Formula & Symmetry & System & Functional & Remark & Result \\
\hline
zinc-blende CdS & F-43m & K interstitial & r2SCAN with HSE06 band edges & a lower state may be missing & highest stable charge state 1 e; lowest stable net charge 0.00 e \\
2×1-reconstructed Si(100) slab with both atoms of every dimer singly F-terminated & - & N atom (in C9H17N2Zr; bonded to 2 C and Zr; one of 2 alike) of reacted ZrCp(NMe2)3 (split into C9H17FN2Zr (with F from the slab, on F) and C2H6N (on Si)), surface coverage 0.85 nm⁻² & HSE06 ΔSCF on r2SCAN+rVV10 geometries & not checked against measurements; other products may be lower & N 1s BE shift relative to the average over 3 N atoms with 2 C and one Zr neighbor in free ZrCp(NMe2)3 molecules 0.39 eV \\
θ-Al2O3 & C2/m & Si on Al's site, on the Al site with 4 O neighbours at a mean 1.77 Å, net spin 0 μB at charge +1 and 1 μB at charge 0 & DFT-r2SCAN & one charge is never the lowest (negative U); such energies were too low in their lab check & vertical excitation energy from the defect level to the CBM, initial charge state 0 2.84 eV; vertical transition energy for radiative hole capture, initial charge state 0 2.73 eV \\
one Ta atom on free-standing monolayer h-BN with a single B vacancy, at 2% biaxial tension & - & - & r2SCAN+rVV10 & not checked against measurements; assumes that the spin changes freely; leaving the opening costs more & energy barrier for passing through the monolayer from the landing site 0.68 eV \\